triclinic Na2Ni2USe4 (#2) / HSE06 hybrid DFT / calculated direct band gap 1.69 eV
monoclinic LaZn3Si2 (#12) / r2SCAN meta-GGA / reflectance at 450 nm 54 % / reflectance at 550 nm 55 % / reflectance at 633 nm 58 % / reflectance at 650 nm 58 %